| Formula | Symmetry | System | Theory | Result |
|---|---|---|---|---|
| alpha-BeO | - | +3.6% shear strain between [11-20] and [0001] | Tersoff (force field) | energy difference ΔE with respect to the unstrained lattice 4.895 meV per atom; τ_shear 5.818 GPa |
| CdZn4Te5 | P3m1 | +2% biaxial strain in the (0001) plane, other dimensions held | r2SCAN+rVV10 | energy difference ΔE with respect to the unstrained lattice 8.090 meV per atom; mean in-plane stress σ∥ (positive = tensile) 2.108 GPa |
| cubic TiS2 | - | -1.5% biaxial strain in the (110) plane | OFR2 | energy difference ΔE with respect to the unstrained lattice 3.582 meV per atom; mean in-plane stress σ∥ (positive = tensile) -1.805 GPa |
| zinc-blende CdS | - | +1.6% uniaxial strain along [111] | Stillinger-Weber (force field) | energy difference ΔE with respect to the unstrained lattice 2.182 meV per atom; applied uniaxial stress (σ > 0 for tension) 1.760 GPa |